Computed values

We ran r²SCAN+rVV10 on the reaction Hf(NEtMe)4 → HfC12H32N4(H)* (in which the surface's O-H bond parts, with what it took from the surface in brackets; Hf(NEtMe)4 = tetrakis(ethylmethylamido)hafnium) at a full inhibitor layer of ethanol (bound by EtOH + OH* → C2H5O* + H2O; 5.9 per nm²), less one molecule per cell, on amorphous HfO2 surface with an OH density of 6.7 nm⁻² (1.19 nm² cell) (remark: an unconfirmed saddle; one patch of a glass that a learned potential made) and found that its Bader net atomic charge of the reacting O at the saddle point is -1.34 e, its Bader net atomic charge of the reacting H at the saddle point is 0.57 e, its Bader net atomic charge of the reacting Hf at the saddle point is 2.40 e and its Bader net atomic charge of the reacting N at the saddle point is -1.23 e.